Computed values

[HSE06] AgRhTi4 (space group P4/mmm, no. 123), (110) face, d_slab = 8.5 Å (remark: doubtful: it includes the strain energy of another functional's geometry): surface energy per unit area = 2.20 J m-2
[BEEF-vdW] Ba8Pt3Pd2 (space group C2/m), (110) surface, 22.9 Å film (remark: doubtful: it includes the strain energy of another functional's geometry): surface energy per unit area = 0.41 J m-2
[MACE-MPA-0 (machine-learned potential)] GaCd2AgSe4 (space group I-42m, no. 121), (100) face, d_slab = 6.0 Å: surface energy per unit area = 0.46 J m-2
[PBEsol] Nb3N (space group Pnma, no. 62), (001) face, d_slab = 8.1 Å: surface energy per unit area = 2.81 J m-2
[r²SCAN] AuBa2N (space group R3m, no. 160), (11-20) face, d_slab = 6.0 Å: surface energy per unit area = 0.51 J m-2
[r²SCAN] AlScGe (space group Cmcm, no. 63), (010) face, d_slab = 19.6 Å: surface energy per unit area = 1.35 J m-2
[PBEsol] EuRbS2 (space group R-3m, no. 166), (11-20) face, d_slab = 4.1 Å: surface energy per unit area = 0.53 J m-2
[r²SCAN] Ni3Sb2As2 (space group P21/c, no. 14), (010) face, d_slab = 9.5 Å: surface energy per unit area = 0.80 J m-2
[PBEsol] Sn2Ta (space group Fddd, no. 70), (010) face, d_slab = 9.8 Å: surface energy per unit area = 1.40 J m-2
[PBEsol] Cu5Ag (space group Amm2, no. 38), (010) face, d_slab = 5.3 Å: surface energy per unit area = 1.64 J m-2
[r²SCAN] Sc2MgN (space group P63/mmc, no. 194), (10-10) face, d_slab = 8.3 Å: surface energy per unit area = 1.46 J m-2
[PBEsol] AlCuNiZr (space group F-43m, no. 216), (110) face, d_slab = 8.6 Å: surface energy per unit area = 1.96 J m-2
[r²SCAN] InLiK2As2 (space group Cmce, no. 64), (010) face, d_slab = 7.8 Å: surface energy per unit area = 0.16 J m-2
[r²SCAN] MoW4Ta (space group P21/m, no. 11), (010) face, d_slab = 8.9 Å: surface energy per unit area = 3.35 J m-2
[r²SCAN] Ca3MgIn4 (space group P4/mmm), (110) surface, 5.3 Å film (remark: doubtful: the cells may differ in a second way, such as a distortion that only some of them made, so their differences needn't come from the stated change): surface energy per unit area = 0.60 J m-2
[optB88-vdW] Sc2Pt2Ga3Al (space group Cm), (010) surface, 6.3 Å film (remark: doubtful: it includes the strain energy of another functional's geometry): surface energy per unit area = 1.64 J m-2
[LDA] CdSiN2 (space group Pna21), (010) surface, 13.3 Å film: surface energy per unit area = 2.12 J m-2
[HSE06] ZnCu2Y (space group Pnma, no. 62), (100) face, d_slab = 6.8 Å (remark: doubtful: it includes the strain energy of another functional's geometry): surface energy per unit area = 1.37 J m-2
[r²SCAN] MnZn2N3 (space group Cmc21), (100) surface, 14.1 Å film (remark: not the ground state): surface energy per unit area = 1.19 J m-2
[SevenNet-0 (machine-learned potential)] YbNiAl (space group P-62m), (10-10) surface, 17.1 Å film: surface energy per unit area = 0.89 J m-2
[MACE-MPA-0 (machine-learned potential)] Zn3S2Se (space group Cmc21, no. 36), (110) face, d_slab = 7.6 Å: surface energy per unit area = 0.34 J m-2
[HSE06] NiRu6Ta5 (space group Immm, no. 71), (001) face, d_slab = 6.4 Å (remark: doubtful: it includes the strain energy of another functional's geometry): surface energy per unit area = 2.99 J m-2
[vdW-DF2] Ti4GeC2Bi (space group P-6m2, no. 187), (11-20) face, d_slab = 4.7 Å (remark: doubtful: it includes the strain energy of another functional's geometry): surface energy per unit area = 1.37 J m-2
[r²SCAN] NbO2 (niobium(IV) oxide) (space group P21/c, no. 14), (001) face, d_slab = 7.6 Å: surface energy per unit area = 1.39 J m-2
[r²SCAN] AgPdSc2 (space group Fm-3m, no. 225), (110) face, d_slab = 9.4 Å: surface energy per unit area = 1.23 J m-2
[PBEsol] GePbC (space group P-3m1, no. 164), (11-20) face, d_slab = 3.9 Å: surface energy per unit area = 0.80 J m-2
[HSE06] PtTa5 (space group Cmmm, no. 65), (010) face, d_slab = 6.7 Å (remark: doubtful: it includes the strain energy of another functional's geometry): surface energy per unit area = 3.23 J m-2
[r2SCAN+D3(BJ)] SnPd7P2 (space group Fmmm, no. 69), (110) face, d_slab = 4.0 Å (remark: doubtful: it includes the strain energy of another functional's geometry): surface energy per unit area = 1.55 J m-2
[OFR2] Ti4CO5 (space group C2/m, no. 12), (100) face, d_slab = 6.1 Å (remark: doubtful: it includes the strain energy of another functional's geometry): surface energy per unit area = 0.83 J m-2
[HSE06] CrWTa4 (space group P4/mmm, no. 123), (110) face, d_slab = 4.5 Å (remark: doubtful: it includes the strain energy of another functional's geometry): surface energy per unit area = 2.89 J m-2
[optB88-vdW] InRuZr6 (space group R-3, no. 148), (10-10) face, d_slab = 11.7 Å (remark: doubtful: it includes the strain energy of another functional's geometry): surface energy per unit area = 1.85 J m-2
[r²SCAN] AlCoGe (space group P4/nmm, no. 129), (100) face, d_slab = 5.8 Å: surface energy per unit area = 1.63 J m-2